First-principles data

According to PET-OMAD-S (machine-learned potential), K10N3Cl (#187) has a volume per atom of 35.2 Å³/atom.
At the r2SCAN level, Cd2TiSnO6 (R3) (+1% biaxial strain in the (0001) plane) shows an a-axis length of 5.442 Å, a c-axis lattice parameter of 14.80 Å, a theoretical density of 6.395 g/cm^3, an average nearest-neighbour interatomic distance of 2.037 Å, a shortest Sn–neighbor distance in the first coordination shell of 2.043 Å and a maximum distance from Sn to its first-shell neighbors of 2.133 Å.
According to PBE, Mg2Ni (#180) (at a pressure of 20 GPa) has an electronic DOS in a window of about ±0.4 eV centered on the Fermi energy of 0.424 states/eV per atom.
According to PBE, rocksalt TiN has an elastic constant C44 of 159.3 GPa, a ν (Hill average) of 0.232, an aggregate compressional wave velocity V_P of 9.904 km/s, an isotropic aggregate V_S of 5.850 km/s and an elastic-constant Debye temperature T_D of 907.8 K. As measured, it has a C44 of 170 GPa (cubic), a Poisson's ratio of 0.25, a longitudinal speed of sound of 9.4 km/s (Brillouin scattering), a transverse speed of sound of 5.72 km/s (Brillouin scattering) and a Debye temperature of 636 K (B1, calorimetric, computed per mole of metal atoms, not per mole of all atoms, low-temperature specific heat).